DFT results

Crystal, Space group, System, Method, Remark, Result, measured
NbP, F4̄3m, -, WC, doubtful: it includes the strain energy of another functional's geometry, relative energy E_rel (reference: I41md structure) 1054 meV atom⁻¹, -
SbVS₄, P3m1, -, PBE+D3(BJ), -, atomic volume 19.9 Å3/atom, -
LaLuAl2O6, Imm2, -, WC, doubtful: it includes the strain energy of another functional's geometry, heat of formation -3.34 eV per atom, -
L11 NiCu, -, uniaxially strained by -2.4% along [11̄00], rev-vdW-DF2, doubtful, DOS within ~0.2 eV of E_F 0.772 states/eV per atom, -
Ni₃Cu₃Sn₂, Pm, -, GGA-PBE, -, DOS within ~0.2 eV of E_F 0.516 states/eV per atom, -
Sn2GeTe3S2Se, P3m1, on the lattice of Sn2PtTe3S2Se, PBE+D3(BJ), -, Fermi-level density of states 0.492 states/eV per atom, -
cubic perovskite CsPbCl₃, -, -, HSE06@PBE, -, calculated direct band gap 2.908 eV, -
VSiCSn, R3m, -, rev-vdW-DF2, -, calculated density 5.336 g/cm3; avg. NN distance r_NN 2.136 Å; lattice parameter a 3.182 Å; c-axis length 44.66 Å; mean distance between the V site and its first-shell neighbors 2.575 Å, -
Co3Ag3Sn2, Pmm2, -, GGA-PBE, -, calculated density 9.333 g/cm3; avg. NN distance r_NN 2.655 Å; lattice parameter a 4.482 Å; lattice constant b 5.737 Å; c-axis length 5.105 Å; average nearest-neighbor distance at the 12-coordinate Co site 2.828 Å, -
BiNb₂PS₄, P3̄m1, -, PET-OMAD-S (machine-learned potential), without LO-TO splitting, highest optical phonon frequency at Γ 414 cm^-1, -
WMo₂Si₆, C222, "-2.4% strain along [001], no Poisson relaxation", PBE0, -, calculated bandgap energy 1.03 eV, -
ZnTe, R3m, -, GGA-PBE, -, energy difference ΔE with respect to the wurtzite phase -4.43 meV atom⁻¹, -
VTa₃Si₄, Pmmm, -, GGA-PBEsol, -, atomic volume 14.8 Å3/atom, -
Pb₄Zr₂Sb₂O₁₃, Imm2, uniaxially strained by -3.6% along [100], r²SCAN, -, tension-positive uniaxial stress -7.914 GPa, -
NaTaS₃, R3c, -, PBE0@PBE, -, calculated direct band gap 2.504 eV, -
BiCrO3, R32, "-3% uniaxial strain along [0001], other dimensions held", PBE0, -, calculated bandgap energy 2.81 eV, unstrained BiCrO3 (C2/c): band gap 2.7 eV (approximate value)